{"compound": "the gas-phase dissociative ionization e⁻ + CH2FO → HCOF⁺ + H + 2 e⁻", "system": "parent molecule: fluoromethoxy radical", "method": "B2GP-PLYP-D3(BJ)//ωB97X-D3(BJ)", "remark": "not checked against measurements", "thermochemical reaction threshold ΔE(0 K) [eV]": 12.63}
{"compound": "gas-phase dissociative ionization e⁻ + SnCl2(OMe) → SnCl2⁺ + OCH3 + 2 e⁻", "method": "CCSD(T)//ωB97X-D3(BJ)", "remark": "not checked against measurements", "thermochemical reaction threshold ΔE(0 K) [eV]": 11.35}
{"compound": "gas-phase electron–NiOCl collision process yielding the NiCl⁺ fragment ion, a neutral O atom and 2 free electrons", "method": "r2SCAN-D4//ωB97X-D3(BJ)", "remark": "not checked against measurements", "thermochemical reaction threshold ΔE(0 K) [eV]": 13.08}
{"compound": "gas-phase dissociative ionization e⁻ + Ir(allyl)(CO) → Ir(CO)⁺ + allyl + 2 e⁻", "method": "CCSD(T)//ωB97X-D3(BJ)", "remark": "not checked against measurements; a large triples correction", "thermochemical reaction threshold ΔE(0 K) [eV]": 11.70}
{"compound": "the gas-phase dissociative ionization e⁻ + Et2O → OEt + C2H5⁺ + 2 e⁻", "system": "parent molecule: diethyl ether", "method": "CCSD(T)//ωB97X-D3(BJ)", "remark": "a structure keeps a stray imaginary mode", "thermochemical reaction threshold ΔE(0 K) [eV]": 11.71}
{"compound": "electron-induced loss of a singly charged sulfur cation from gas-phase MoSCl2 leaving neutral MoCl2 and 2 free electrons", "method": "ωB97M-V//ωB97X-D3(BJ)", "remark": "not checked against measurements", "thermochemical reaction threshold ΔE(0 K) [eV]": 14.79}
{"compound": "gas-phase dissociative electron attachment e⁻ + Ru(allyl)Br(CO)3 → Ru(allyl)Br(CO)2⁻ + CO", "method": "B2GP-PLYP-D3(BJ)//ωB97X-D3(BJ)", "remark": "not checked against measurements", "thermochemical reaction threshold ΔE(0 K) [eV]": -0.45}
{"compound": "the gas-phase dissociative ionization e⁻ + PEt2 → PEt⁺ + C2H5 + 2 e⁻", "method": "B2GP-PLYP-D3(BJ)//ωB97X-D3(BJ)", "remark": "not checked against measurements", "thermochemical reaction threshold ΔE(0 K) [eV]": 10.85}
{"compound": "the gas-phase dissociative ionization e⁻ + TiCl3(NH2) → TiCl3⁺ + NH2 + 2 e⁻", "method": "ωB97M-V//ωB97X-D3(BJ)", "remark": "not checked against measurements", "thermochemical reaction threshold ΔE(0 K) [eV]": 12.38}
{"compound": "gas-phase ion-pair formation e⁻ + SnH3(SiMe3) → SnH2(SiMe3)⁺ + H⁻ + e⁻", "method": "CCSD(T)//ωB97X-D3(BJ)", "remark": "not checked against measurements", "thermochemical reaction threshold ΔE(0 K) [eV]": 9.09}
{"compound": "the gas-phase dissociative electron attachment e⁻ + IrO2(OH) → IrO2⁻ + OH", "method": "B2GP-PLYP-D3(BJ)//ωB97X-D3(BJ)", "remark": "not checked against measurements", "thermochemical reaction threshold ΔE(0 K) [eV]": 0.20}
{"compound": "electron ionization of gaseous BCl3(NH3) with neutral loss of BCl3 to leave NH3⁺ and 2 free electrons", "method": "PBE0-D3(BJ)//ωB97X-D3(BJ)", "remark": "not checked against measurements", "thermochemical reaction threshold ΔE(0 K) [eV]": 11.05}
{"compound": "gas-phase dissociative ionization e⁻ + GeMe(OH)3 → GeMe(OH)2 + OH⁺ + 2 e⁻", "method": "PBE0-D3(BJ)//ωB97X-D3(BJ)", "remark": "not checked against measurements", "thermochemical reaction threshold ΔE(0 K) [eV]": 17.35}
{"compound": "gas-phase dissociative ionization e⁻ + TiF4(thf) → TiF4 + THF⁺ + 2 e⁻", "system": "thf: tetrahydrofuran", "method": "PBE0-D3(BJ)//ωB97X-D3(BJ)", "remark": "not checked against measurements", "thermochemical reaction threshold ΔE(0 K) [eV]": 9.72}
{"compound": "electron-induced loss of a singly charged oxygen cation from gas-phase RuO2I leaving neutral RuOI and 2 free electrons", "method": "ωB97M-V//ωB97X-D3(BJ)", "remark": "not checked against measurements; unsure, as CCSD(T) disagrees; a ground state's spin is unsure", "thermochemical reaction threshold ΔE(0 K) [eV]": 18.43}
{"compound": "dissociative attachment process e + PO2Br → O⁻ + POBr in the gas phase", "method": "r2SCAN-D4//ωB97X-D3(BJ)", "remark": "not checked against measurements", "thermochemical reaction threshold ΔE(0 K) [eV]": 3.55}